{"formula": "Si on Hf's site near the interface of monoclinic HfO2(001) on amorphous SiO2", "case": "distance from interface 2 into m-HfO2: 0.4 Å, site bonded to 7 oxygen atoms", "xc": "HSE", "remark": "one site in one model; this method missed its lab check", "isotropic Hf-177 hyperfine coupling of the atom with the most spin (charge state -1) [MHz]": 267.3}